{"formula": "HfNi4Ga", "sg": "Cmmm", "xc": "optB88-vdW", "electronic density of states near the Fermi level (within about 0.2 eV) [states/eV per atom]": 0.677}